First-principles data

Formula & Symmetry & System & Theory & Remark & Result \\
\hline
β-gallia & #12 & complex of a N substitutional on O and a vacancy on the Ga sublattice, Ga site with 4 O neighbours at a mean 1.84 Å and O site with 3 Ga neighbours at a mean 1.87 Å, magnetic moment 1 μ_B at q = -1 and 0 μ_B at q = -2, metastable configuration at q = -1 & DD-r2SCAN & one charge is never the lowest (negative U); the host also self-traps holes; such values missed their lab check & spectral width of the emission at T = 0 K (h⁺ capture, initial q = -2) 0.53 eV \\
Pca2₁ HfO2 with 12.5% Y on cation sites, compensated by vacancies on 3.12% of O sites & - & Hf28Y4O62 SQS supercell, one configuration, matched to the polar phase's (001) plane at +2% biaxial strain, own lowest-energy orientation & r2SCAN & not checked against measurements & smallest of the three pseudocubic lattice parameters 5.018 Å; median of the three pseudocubic lattice parameters 5.170 Å; largest of the three pseudocubic cell lengths 5.367 Å \\
zinc-blende ZnSe & #216 & complex of an Al substitutional on Zn and a N substitutional on Se, charge 0, C3v symmetry, atom: the defect's N, with 1 Al and 3 Zn as neighbours & r2SCAN & - & largest eigenvalue of the on-site force-constant matrix (all other atoms held fixed) 19.1 eV/Å²; middle eigenvalue of the on-site force-constant matrix with all other atoms held fixed 11.2 eV/Å²; smallest eigenvalue of the on-site force-constant matrix with all other atoms held fixed 11.1 eV/Å² \\
gaseous WH5 & - & name: tungsten pentahydride & binary-encounter-Bethe (BEB) theory on G0W0 levels//ωB97X-D3(BJ) & not checked against measurements & electron-impact TICS at 70 eV 8.42 Å²; electron-impact TICS at 100 eV 7.93 Å²; electron-impact TICS at 200 eV 6.05 Å²; electron-impact TICS at 500 eV 3.46 Å²; electron-impact TICS at 1000 eV 2.07 Å² \\
β-Ga2O3 (C2/m) with Mn on 8.33% of the Ga sites (3.2×10²¹ cm⁻³) & - & periodic array of neutral dopants, site beside 6 O, at the undoped r2SCAN lattice, site symmetry m, no spin-orbit coupling & r2SCAN & not checked against measurements; another form is close in energy, and other methods may prefer it & calculated average energy of the next-to-lowest majority-spin dopant-induced band in the gap, from the valence band edge 2.70 eV; calculated E_min − E_VBM of the second-lowest majority-spin impurity band in the gap 2.49 eV; calculated second-lowest majority-spin in-gap impurity band, top above E_VBM 2.80 eV; occupation of the second-lowest majority-spin in-gap impurity band 0.0 %; fraction of the second-lowest majority-spin impurity band in the gap localized on Mn 65 %; 2nd-lowest majority-spin in-gap IB weight on Mn's neighbors 27 % \\
h-BN & P63/mmc & Si on B's site, net spin 0 μB at charge +1 and 1 μB at charge 0 & DD-r2SCAN & one vibration describes it poorly; from an extrapolated curve; such values missed their lab check & Huang–Rhys S of the final charge state 0 after a vertical transition at the geometry of charge state +1 97 \\
B20 ruthenium monosilicide & - & Mn in an interstitial position & r2SCAN & a lower state may be missing & unpaired electron count at charge +3 0.0; unpaired electron count at charge -1 4; m_loc(Mn), q = -1, PAW-sphere projection 1.28 μB \\
Ni interstitial in a-TiSi2O6 & - & charge state +2, averaged over the lowest-energy site in each cell & r2SCAN & this method missed its lab check; a learned potential made the glass & nearest-neighbour distance from Ni 1.92 Å \\
reaction Ru(Me-amd)2(CO)2* + H* → Ru(Me-amd)(CO)2* + HMe-amd* on Al/Ru-terminated RuAl(110) & - & HMe-amd: N,N'-dimethylacetamidine, Me-amd: N,N'-dimethylacetamidinate & harmonic transition-state theory on RPBE//rev-vdW-DF2 & only an estimate, as no saddle converged & log10 of the forward rate constant in s⁻¹ at 200 °C, per site at unit coverages 5.8; log10 of the forward rate constant in s⁻¹ at 300 °C, per site at unit coverages 7.4; log10 of the forward rate constant in s⁻¹ at 400 °C, per site at unit coverages 8.5; lg(k_rev/s⁻¹) at 300 °C, site-normalised, unit coverages 0.4 \\
zinc-blende gallium(III) phosphide & - & Ru substitutional on Ga, +1 charge state, 1 × 10²⁰ defects per cm³, excluding phonon scattering by free carriers & r2SCAN + T-matrix and Boltzmann transport & this method missed its lab check on dopants that give free carriers & mode-averaged phonon scattering rate at 0.5 THz due solely to defect-induced mass disorder 0.0019 ns⁻¹; mode-averaged phonon scattering rate at 1 THz due solely to defect-induced mass disorder 0.036 ns⁻¹; mode-averaged phonon scattering rate at 1.5 THz due solely to defect-induced mass disorder 0.26 ns⁻¹; mode-averaged phonon scattering rate at 2 THz due solely to defect-induced mass disorder 1.6 ns⁻¹; mode-averaged phonon scattering rate at 3 THz due solely to defect-induced mass disorder 18 ns⁻¹ \\
Si2N2O (disilicon dinitride oxide) & #36 & complex of a C substitutional on N and a C substitutional on N, charge -1, spin 1/2, about C1 symmetry, nucleus: C with 3 Si at 1.75 to 1.76 Å, part of the defect, 2.82 Å from the atom with the most spin & HSE06 & - & A(¹³C) principal value (smallest in magnitude) 35.9 MHz; ¹³C hyperfine principal value A_2 (intermediate in magnitude) 36.4 MHz; largest-magnitude principal value of the ¹³C hyperfine tensor 87.5 MHz; core-polarization contribution to the ¹³C isotropic hyperfine coupling constant -19.0 MHz \\
a Ga vacancy near the interface of pseudomorphic Al0.25Ga0.75N on GaN(0001) & - & 1.0 Å into the GaN from interface 1, the Ga face, (0001), of GaN against Al0.25Ga0.75N, at a site bonded to 4 N & r2SCAN & one site in one model; a metastable level in HSE06; the defect moves or rebonds away from this site; the same calculation in HSE06 missed its lab check & +3/+2 trap level above the GaN valence band edge 0.34 eV \\
amorphous In-Zn-O with In:Zn = 1:2 & - & O atom (neighbours Zn at 1.97 Å (which has 4 O), Zn at 2.01 Å (4 O), In at 2.15 Å (6 O), Zn at 2.20 Å (4 O); 3.18 Å from the defect) at an O vacancy (charge 0; the missing O was bonded to 2 In and 2 Zn; nearest metals In at 1.7 Å, Zn at 2.1 Å, Zn at 2.4 Å, In at 2.6 Å and Zn at 3.2 Å) & LAK ΔSCF on r2SCAN geometries & not checked against measurements; a learned potential made the glass; it may ionize in a larger cell & O 1s core-level binding energy shift relative to the O average in the defect-free film -0.06 eV \\
OH-terminated α-cristobalite SiO2(101) with 4.9 single Si-OH groups per nm² & - & gain peak (mostly the C-C stretch of CH3 bonded to C; the lower in wavenumber of 2 such) in the infrared difference spectrum (after less before, reacting groups only, field normal to the surface, 20 cm-1 line width) of the step O-H* + Hf(NEtMe)4 → O-Hf(NEtMe)3* + HNEtMe, lateral cell size 1.6 nm² & r2SCAN+rVV10 & such values missed their lab check in r2SCAN+rVV10; the product may have lower forms & harm. freq. 1039 cm-1 \\
polar orthorhombic (Pca21) HfO2 with La on 6.25% of the cation sites and V on 6.25% of the cation sites & - & stress-free, one quasi-random Hf28La2V2O64 cell, uniform polarization reversal through the tetragonal structure & HSE06 on r2SCAN+rVV10 geometries & not checked against measurements; the tetragonal structure is distorted & energy barrier for polarization reversal 10.4 meV per formula unit \\
(100) surface of HfF4 & - & ligand transfer F* + BCl3 → Cl* + BFCl2, which hands Cl to a top Hf atom (originally bonded to 6 F; already with 2 Cl in place of as many F), lateral cell area of 1.52 nm² & r2SCAN+rVV10 & this method missed its lab check on barriers; other bonds change too & activation energy from the adsorbed state 0.52 eV; transition-state energy vs. reactants at infinite separation 0.20 eV; E_TS − E_products(ads) 0.69 eV; effective activation energy E_a,eff (largest uphill climb from any state to a later one, desorption included) 0.69 eV \\
alpha-aluminium oxide & #167 & complex of a Ge substitutional on Al and a Si substitutional on Al, charge +1, spin 1/2, about C1 symmetry, nucleus: O with 3 Al at 1.85 to 1.97 Å and 1 Ge at 1.94 Å, 1.94 Å from the atom with the most spin & DD-PBE0 on HSE06 geometries & this charge is never the stable one; the sign means little, as η is near 1 & nuclear quadrupole coupling constant of ¹⁷O 2.53 MHz \\
6-cation-layer unsupported (101) slab of anatase TiO2 (space group I41/amd) & - & 2×1 lateral cell (39 Å²), no adsorbates, 1 substitutional Zr at Ti sites, dopants in cation layer 1 from the surface & r2SCAN on r2SCAN+rVV10 geometries & the same calculation in r2SCAN+rVV10 missed its lab check & segregation energy from the film's middle (negative if favorable) -0.107 eV per Zr \\
reaction Si2H6* → 2 SiH3* on Si-terminated tetragonal WSi2(112) precovered with 14.5 Si per nm² & - & simulation cell of 1.24 nm² in the surface plane & harmonic transition-state theory on r2SCAN+rVV10//rev-vdW-DF2 & the same calculation in rev-vdW-DF2 missed its lab check on clean surfaces' barriers; the surface itself rearranges; the layer rearranges into a lower form than its reference; an adsorbed state may be short-lived; the search may have missed a lower arrangement of the layer & log10 of the forward rate constant in s⁻¹ at 200 °C 0.5; log10 of the forward rate constant in s⁻¹ at 300 °C 2.3; log10 of the forward rate constant in s⁻¹ at 400 °C 3.6 \\
N2O on a fluorinated bixbyite Y2O3(111) slab with 3.1 F in bridging sites per nm² & - & adsorbed without dissociation, 0.52/nm² & ωB97M-V//r2SCAN+rVV10 & not checked against measurements & E_ad (negative values indicate attraction to the surface) -0.51 eV \\
AlN in the flat-layer P6_3/mmc-type hexagonal structure (planarity imposed), with Ca on 16.7% and Hf on 16.7% of cation sites & - & Al32Ca8Hf8N48 SQS supercell, one configuration, coherent with wurtzite (0001) at +1% biaxial strain & r2SCAN & not checked against measurements & energy difference from the wurtzite film, E − E_film(wurtzite) 262.3 meV per formula unit \\
first intermediate in the aqueous cleavage of the Si-H bond of Si(SiH3)3-H (a cluster model of silicon) by OH⁻ & - & 2 further explicit waters, etchant at 1 mol/L, associative path; at this point: adduct & ωB97M-V/SMD//B3LYP-D4 & - & Wiberg bond index of the Si–H bond to the leaving group 0.88; IAO atomic charge at the Si centre 0.41 e; leaving H atom charge (IAO) -0.16 e; bond order (Wiberg) of the new Si–O linkage 0.40 \\
diamond (carbon) & - & Mg-vacancy complex, total magnetic moment 0 μB for q = 0 and 1 μB for q = -1, metastable configuration at q = -1 & HSE06 & may be a broken-symmetry spin state & E(0/1-) - E_VBM 2.38 eV; E_CBM - E(0/1-) 2.92 eV \\
amorphous Ga-Zn-O with Ga:Zn = 1:2 & - & O atom (bonded to 1 Ga and 3 Zn; 3.49 Å from the defect) at an O vacancy with one H 2.6 Å away (charge -1; as H on metal; the missing O was bonded to 4 Zn; the metals nearest to the vacant site are Zn at 1.5 Å, Zn at 1.6 Å, Zn at 1.8 Å, Zn at 2.1 Å and Zn at 3.5 Å) & r2SCAN & such values missed their lab check; a learned potential made the glass; metals trap two of the electrons, and in HSE06 such forms are almost never as stable as charge +1 & ¹⁷O C_Q -3.60 MHz; asymmetry parameter η of the electric field gradient tensor 0.64 \\